Simulation summary

PBE0-D3(BJ)//ωB97X-D3(BJ) run on electron-impact fragmentation of HfH3 gas into the cation HfH2⁺ and the atomic anion H⁻ (remark: not checked against measurements) finished: thermochemical threshold energy at 0 K = 9.55 eV
r²SCAN-D4//ωB97X-D3(BJ) run on gas-phase dissociative electron attachment e⁻ + Ge(CH2SiMe3)Cl3 → GeCl3⁻ + CH2SiMe3 (remark: not checked against measurements) finished: thermochemical threshold energy at 0 K = -0.60 eV
B2GP-PLYP-D3(BJ)//ωB97X-D3(BJ) run on gas-phase ion-pair formation e⁻ + Ta(NEt)I3 → Ta(NEt)I2⁺ + I⁻ + e⁻ (remark: not checked against measurements) finished: thermochemical threshold energy at 0 K = 8.06 eV
B2GP-PLYP-D3(BJ)//ωB97X-D3(BJ) run on the gas-phase dissociative ionization e⁻ + RuO2H → RuO2 + H⁺ + 2 e⁻ (remark: not checked against measurements) finished: thermochemical threshold energy at 0 K = 16.22 eV
B2GP-PLYP-D3(BJ)//ωB97X-D3(BJ) run on electron-attachment-induced H2O loss from gas-phase NiCl2(OH2) giving NiCl2⁻ (remark: not checked against measurements) finished: thermochemical threshold energy at 0 K = -2.63 eV
PBE0-D3(BJ)//ωB97X-D3(BJ) run on dissociative electron ionisation of an isolated SeHF molecule into SeF⁺, atomic hydrogen and 2 outgoing electrons (remark: not checked against measurements) finished: thermochemical threshold energy at 0 K = 12.76 eV
ωB97M-V//ωB97X-D3(BJ) run on gas-phase dissociative ionization e⁻ + SeMe(vinyl) → SeMe + C2H3⁺ + 2 e⁻ (remark: not checked against measurements) finished: thermochemical threshold energy at 0 K = 11.53 eV
CCSD(T)//ωB97X-D3(BJ) run on the gas-phase dissociative electron attachment e⁻ + YI2 → YI + I⁻ (remark: not checked against measurements) finished: thermochemical threshold energy at 0 K = 0.49 eV
B2GP-PLYP-D3(BJ)//ωB97X-D3(BJ) run on dissociation of an isolated MnOCl2 molecule into MnOCl and Cl⁻ upon capture of a free electron (remark: not checked against measurements; spin-contaminated) finished: thermochemical threshold energy at 0 K = -1.22 eV
ωB97M-V//ωB97X-D3(BJ) run on the gas-phase dissociative ionization e⁻ + Hf(OH)3 → Hf(OH)2⁺ + OH + 2 e⁻ (remark: not checked against measurements) finished: thermochemical threshold energy at 0 K = 12.00 eV
PBE0-D3(BJ)//ωB97X-D3(BJ) run on gas-phase dissociative electron attachment e⁻ + Ga(CH2Ph)Cl2 → GaCl2 + CH2Ph⁻ (remark: not checked against measurements) finished: thermochemical threshold energy at 0 K = 1.74 eV
ωB97M-V//ωB97X-D3(BJ) run on the gas-phase dissociative electron attachment e⁻ + TiH2F2 → TiHF2 + H⁻ (remark: not checked against measurements) finished: thermochemical threshold energy at 0 K = 1.57 eV
ωB97M-V//ωB97X-D3(BJ) run on gas-phase ion-pair formation e⁻ + SiCl2(NHtBu) → SiCl2⁻ + NHtBu⁺ (rearranged) + e⁻ (remark: not checked against measurements) finished: thermochemical threshold energy at 0 K = 6.25 eV
PBE0-D3(BJ)//ωB97X-D3(BJ) run on the gas-phase dissociative ionization e⁻ + GaBr3(NHMe2) → GaBr2(NHMe2)⁺ + Br + 2 e⁻ (remark: not checked against measurements) finished: thermochemical threshold energy at 0 K = 10.13 eV
CCSD(T)//ωB97X-D3(BJ) run on dissociation of an isolated GeCl2(OH) molecule into GeCl(OH) and Cl⁻ upon capture of a free electron (remark: not checked against measurements) finished: thermochemical threshold energy at 0 K = -1.76 eV
CCSD(T)//ωB97X-D3(BJ) run on the gas-phase dissociative ionization e⁻ + CF3SH → CF2SH + F⁺ + 2 e⁻, parent molecule: trifluoromethanethiol (remark: not checked against measurements) finished: thermochemical threshold energy at 0 K = 22.51 eV
B2GP-PLYP-D3(BJ)//ωB97X-D3(BJ) run on gas-phase dissociative ionization e⁻ + CuCp(NMe3) → CuCp + NMe3⁺ + 2 e⁻ (remark: not checked against measurements) finished: thermochemical threshold energy at 0 K = 9.37 eV
CCSD(T)//ωB97X-D3(BJ) run on gas-phase electron-impact dissociative ionization InH2 + e⁻ → H⁺ + InH + 2e⁻ (remark: not checked against measurements) finished: thermochemical threshold energy at 0 K = 14.96 eV
CCSD(T)//ωB97X-D3(BJ) run on gas-phase dissociative electron attachment e⁻ + SiMe(OEt)2 → SiMe(OEt)⁻ + OEt (remark: not checked against measurements; a structure keeps a stray imaginary mode) finished: thermochemical threshold energy at 0 K = 3.26 eV
r²SCAN-D4//ωB97X-D3(BJ) run on dissociation of an isolated SOCl2 molecule into SCl2 and O⁻ upon capture of a free electron (remark: not checked against measurements) finished: thermochemical threshold energy at 0 K = 3.19 eV
CCSD(T)//ωB97X-D3(BJ) run on gas-phase dissociative ionization e⁻ + Zr(NMe2)(OH)2 → Zr(NMe2)(OH) + OH⁺ + 2 e⁻ (remark: not checked against measurements; a ground state's spin is unsure) finished: thermochemical threshold energy at 0 K = 18.68 eV
r²SCAN-D4//ωB97X-D3(BJ) run on gas-phase dissociative ionization e⁻ + SiH2(PMe3) → SiH2⁺ + PMe3 + 2 e⁻ (remark: not checked against measurements) finished: thermochemical threshold energy at 0 K = 10.80 eV
PBE0-D3(BJ)//ωB97X-D3(BJ) run on dissociation of an isolated ICN molecule into CN and I⁻ upon capture of a free electron, parent molecule: cyanogen iodide (remark: not checked against measurements) finished: thermochemical threshold energy at 0 K = 0.52 eV
CCSD(T)//ωB97X-D3(BJ) run on gas-phase electron-impact dissociative ionization SiF(OSiH3) + e⁻ → F⁺ + Si(OSiH3) + 2e⁻ (remark: not checked against measurements) finished: thermochemical threshold energy at 0 K = 23.88 eV
r²SCAN-D4//ωB97X-D3(BJ) run on gas-phase dissociative electron attachment e⁻ + Si(vinyl)F2 → Si(vinyl)F + F⁻ (remark: not checked against measurements) finished: thermochemical threshold energy at 0 K = 2.03 eV
CCSD(T)//ωB97X-D3(BJ) run on the gas-phase dissociative electron attachment e⁻ + Zn(allyl) → Zn + allyl⁻ (remark: not checked against measurements) finished: thermochemical threshold energy at 0 K = -0.33 eV
PBE0-D3(BJ)//ωB97X-D3(BJ) run on electron-impact polar dissociation of YF gas to F⁻ + Y⁺ (remark: not checked against measurements; a ground state's spin is unsure) finished: thermochemical threshold energy at 0 K = 9.72 eV
B2GP-PLYP-D3(BJ)//ωB97X-D3(BJ) run on dissociation of an isolated SnFBr molecule into SnF and Br⁻ upon capture of a free electron (remark: not checked against measurements) finished: thermochemical threshold energy at 0 K = 0.26 eV
PBE0-D3(BJ)//ωB97X-D3(BJ) run on gas-phase ion-pair process e⁻ + ZrCl3(NH2) → ZrCl3⁺ + NH2⁻ + e⁻ (remark: not checked against measurements) finished: thermochemical threshold energy at 0 K = 11.43 eV
r²SCAN-D4//ωB97X-D3(BJ) run on gas-phase dissociative ionization e⁻ + CuH(vtms) → CuH⁺ + SiMe3(vinyl) + 2 e⁻, vtms: vinyltrimethylsilane (remark: not checked against measurements) finished: thermochemical threshold energy at 0 K = 10.99 eV
PBE0-D3(BJ)//ωB97X-D3(BJ) run on gas-phase ion-pair formation e⁻ + MoCl4(NCMe) → MoCl3(NCMe)⁺ + Cl⁻ + e⁻, NCMe: acetonitrile (remark: not checked against measurements) finished: thermochemical threshold energy at 0 K = 6.78 eV
PBE0-D3(BJ)//ωB97X-D3(BJ) run on dissociation of an isolated InCl3(NH3) molecule into InCl2(NH3) and Cl⁻ upon capture of a free electron (remark: not checked against measurements) finished: thermochemical threshold energy at 0 K = 0.42 eV